Computed values

## 1T-hafnium disulfide (space group P-3m1, no. 164)
r²SCAN+rVV10 results
density: 6.00 g/cm³
energy above competing phases: -87 meV/atom
cohesive energy: 6.09 eV/atom
observed: density 6.18 g/cm³ (pycnometry)

## LiFeSi2O6 pyroxene (space group C2/c, no. 15)
r²SCAN+U results
density: 3.41 g/cm³
energy above competing phases: -4 meV/atom